- Mg2InPN4 in Pmn21: r2SCAN cell volume per atom 11.9 A^3/atom
- Ag₂SSe₂Sn in #36: r2SCAN+rVV10 enthalpy of formation -0.27 eV atom⁻¹
- orthorhombic Y2TiO5 in Pnma: HSE06, on the structure from r2SCAN+rVV10 ion-clamped dielectric constant from the HSE06 hybrid functional 3.85
- ClKMoO₅P in #129: r2SCAN+U cell volume per atom 17.0 A^3/atom
- GaMg₂ in #190: r2SCAN enthalpy of formation -0.15 eV atom⁻¹; vs experimental value: formation enthalpy -27.2 kJ/mol (derived from measured fusion and liquid mixing enthalpies, fusion and mixing calorimetry)
- NbS2BrCl in P-1: r2SCAN+rVV10 shear modulus G 16 GPa, modulus of elasticity 40 GPa
- Bi2MnScO6 in C2/c: r2SCAN+U enthalpy of formation -2.15 eV atom⁻¹
- CNTa₆ (101̄2) surface in #163: r2SCAN surface energy 2.74 J/m2